Calculated properties

iridium oxide (space group P42/mnm), beryllium incorporated on the oxygen sublattice by r2SCAN meta-GGA => partial charge on beryllium from Bader analysis 1.71 e, atomic magnetic moment of beryllium 0 μB, relaxation volume ΔV_rel 1.9 Å^3, nearest Be–O separation 1.61 Å